Calculated properties

| Compound | Space group | System | Method | Remark | Result |
|---|---|---|---|---|---|
| decomposition of Al(N(CH$_3$)$_2$)2F* to Al(N(CH$_3$)$_2$)F* and N(CH$_3$)$_2$* on the Al/Ru-terminated (110) surface of RuAl | - | - | RPBE//rev-vdW-DF2 | - | activation barrier from the adsorbed reactant 0.72 eV; energy of the transition state relative to the gas-phase reactant -0.47 eV |
| w-aluminum nitride | - | interstitial hydrogen (H$_\text{i}$), charge state +1 | r²SCAN + T-matrix | not checked against measurements; the defect's scattering is probably a little low; a charged defect's resonance can depend on the cell's size; rough, as an atom is too loosely held to be harmonic | lowest resonant phonon-scattering frequency (sharp or broad, from the scattering phase shifts) 3.6 THz |
| C | Fd-3m | Ti on C's site, net spin 1 μB at charge +1 and 0 μB at charge 0 | r2SCAN | one charge would lose its carrier to a band | mass-weighted displacement ΔQ between the charge states (+1/0) 0.66 amu^½ Å; largest displacement of an atom between the charge states (+1/0) 0.07 Å |
| amorphous InGaZnO_x (In/Ga/Zn molar ratio 1/3/2) | - | O atom (bonded to 3 Ga; 3.00 Å from the defect) at an O vacancy holding one H (charge +1; as H on metal; the missing O was bonded to 2 Ga and 1 Zn; nearest metals Ga at 1.8 Å, Ga at 1.9 Å, Zn at 2.2 Å, Ga at 2.9 Å and Zn at 3.4 Å) | LAK on r²SCAN geometries | such values missed their lab check; a learned potential made the glass | quadrupole coupling C_Q of ¹⁷O 5.47 MHz |
| polar orthorhombic Hf$_{0.5}$Zr$_{0.5}$O$_2$ (space group 29) with cation-site Y at 12.5% and compensating O vacancies on 3.12% of the O sublattice | - | (001) thin film, 0% epitaxial strain, one Hf$_{14}$Zr$_{14}$Y$_4$O$_{62}$ SQS supercell, lowest unconstrained path found for ferroelectric switching of 32 f.u. | HSE06 on r²SCAN+rVV10 geometries | not checked against measurements | switching barrier 59.7 meV per formula unit |
| W(110) without adsorbates | - | one impact of a neutral 50 eV Ar atom, 75° off-normal incidence, aimed along a line 1.79 Å from one top-layer W atom and 1.24 Å from another, substrate temperature 0 K, at the instant of maximum force on the projectile | r²SCAN molecular dynamics | one trajectory, not a mean | force on the projectile 11.2 eV/Å; distance from the projectile to the nearest W atom 2.04 Å; depth of the projectile (below the host's highest atom, negative above it) -1.96 Å; kinetic energy of the projectile 46.72 eV |
| TaI$_2$ on Al-precovered (17.2 nm⁻²), Al-terminated Al$_3$Ta(110) | - | cell cross-section 1.4 nm^2 | optB88-vdW//rev-vdW-DF2 | the same calculation in rev-vdW-DF2 missed its lab check on clean surfaces; the surface itself rearranges; an adsorbed state may be short-lived | formation energy (against Ta(s), HI(g) and H2(g)) -2.42 eV; change in adsorption energy from the clean surface (positive if weaker) 0.26 eV |
| amorphous Ga-Zn oxide (Ga:Zn = 5:1) | - | O atom (of a hydroxyl; neighbours Ga at 1.84 Å (which has 4 O), Zn at 2.08 Å (4 O); H at 0.981 Å; 0.98 Å from the defect) at interstitial H (charge +1; as a hydroxyl; nearest metals Ga at 2.4 Å, Zn at 2.5 Å, Ga at 3.0 Å, Ga at 3.1 Å and Ga at 3.2 Å) | r²SCAN with a full core hole | such values missed their lab check; a learned potential made the glass | shift of the onset of the O K-edge absorption (relative to the same atom without the defect) 1.68 eV; shift of the centroid of the O K-edge absorption (relative to the same atom without the defect) 0.64 eV |